Compound & Space group & Functional & Mixing energy relative to Y$_{2}$Ge$_{3}$ and Y$_{2}$Si$_{3}$ in the Immm structure [meV per atom] \\
\hline
Ge$_{2}$SiY$_{2}$ & C2/m & RPA@r²SCAN & 15.95 \\